DFT results

Within r2SCAN, InZnSr [#194] is found to have a plasma energy of 4.80 eV, a root-mean-square Fermi velocity of 6.80 ×10⁵ m/s, a product of electrical resistivity ρ and carrier mean free path λ of 15.5 ×10⁻¹⁶ Ω m², an ω_p,min of 3.97 eV, a maximum Drude plasma frequency of 6.12 eV and a resistivity scaling figure of merit ρλ for the best axis of 10.1 ×10⁻¹⁶ Ω m².
MnCoNiF6 [#102] was studied in r2SCAN+U shifted to the HSE06 gap, where its optical absorption edge at 1 μm⁻¹ (direct transitions only) equals 5.15 eV, its calculated offset of the absorption onset above the band gap equals 0.29 eV, its optical absorption edge at 10 μm⁻¹ (direct transitions only) equals 5.29 eV, its α_dir(589 nm) equals 0.00 per μm and its limiting efficiency of a 0.5-micrometre-thick solar cell based on the direct absorption spectrum equals 0.0 %.
Within r2SCAN+rVV10, OsC6N4H8Cl4 [P-1] is found to have an elastic constant C11 of 29.0 GPa, an elastic constant C12 of 9.2 GPa, an elastic constant C13 of 15.3 GPa, an elastic constant C22 of 19.7 GPa, an elastic constant C23 of 12.9 GPa and an elastic constant C33 of 32.5 GPa.
Within r2SCAN+U+rVV10, CsKVBr6 [Cm] is found to have an energy above the convex hull of 41 meV/atom and a crystallographic density D_x of 4.14 g/cm3.
Within HSE06, SrCrPa2O8 [Cmmm] is found to have a calculated minimum vertical gap between the valence and conduction bands of 2.32 eV and a calculated band gap including spin-orbit coupling of 2.33 eV.
Within r2SCAN+rVV10, KAgHgBr5 [C2/c] is found to have an average net Bader charge per K atom of 0.86 e, an average net Bader charge per Ag atom of 0.66 e, an average net Bader charge per Hg atom of 0.70 e and an average net Bader charge per Br atom of -0.45 e.
NiNbGe [#139] was studied in r2SCAN, where its N(E_F) equals 0.32 per eV per atom.
PbBa5S6 [#12] was studied in r2SCAN+rVV10, where its elastic constant C44 equals 37.0 GPa, its elastic constant C55 equals 37.1 GPa, its elastic constant C66 equals 27.1 GPa, its elastic constant C15 equals -13.9 GPa, its elastic constant C25 equals 13.5 GPa and its elastic constant C35 equals 0.0 GPa.
Within r2SCAN+rVV10, Sc4SbTe3 [#139] is found to have a compression modulus of 70 GPa.
Bi3Sr5N [#140] was studied in r2SCAN+rVV10, where its electron DOS mass m_de equals 3.4 mₑ, its effective density of states at the conduction band edge at room temperature equals 1.5e+20 cm^-3, its energy difference between the first and second conduction bands equals 0.00 eV, its hole effective mass equals 2.9 mₑ, its hole density-of-states effective mass equals 4.3 mₑ and its valence band effective density of states N_v at room temperature equals 2.3e+20 cm^-3.
Within r2SCAN, TlSeO4 [R32] is found to have an in-plane (ab) electron effective mass of 0.72 mₑ and an effective mass of electrons along the crystallographic c axis of 0.89 mₑ.
Pt2Sc7S2 [#44] was studied in r2SCAN, where its total spin magnetization with SOC equals 0.52 μB per formula unit.
Within r2SCAN, In2Hg2Sr [#139] is found to have a strontium electric field gradient (V_zz) of 2.55 ×10²¹ V/m², a η of the EFG at Sr of 0.00, a magnitude of C_Q(Sr) of 18.8 MHz, a highest NQR transition frequency for Sr of 3.13 MHz, an indium electric field gradient (V_zz) of -6.43 ×10²¹ V/m² and a η of the EFG at In of 0.00.
CdTl2Br2F2 [#139] was studied in r2SCAN+rVV10 shifted to the HSE06 gap, where its refractive index in the long-wavelength limit equals 2.07, its optical dielectric constant equals 4.28, its refractive index n (λ = 589 nm) equals 2.14, its long-wavelength birefringence equals 0.010, its Δn at 589 nm equals 0.016 and its Abbe number (ν_d) equals 20.
Within r2SCAN with spin–orbit coupling, CsCu2Sc3Te6 [C2/m] is found to have a SOC-induced valence-band spin splitting of 0.00 meV, an α (VB spin splitting) of 0.00 eV Å, a SOC-induced conduction-band spin splitting of 0.00 meV and a conduction band spin splitting parameter α_c of 0.00 eV Å.
Within r2SCAN, Rh5HfSc2Si2 [#127] is found to have a partial DOS of Sc 3d states at E_F per eV and Sc atom of 0.37, a partial DOS of Hf 5d states at E_F per eV and Hf atom of 0.28, a partial DOS of Rh 4d states at E_F per eV and Rh atom of 0.25 and a partial DOS of Si 3p states at E_F per eV and Si atom of 0.21.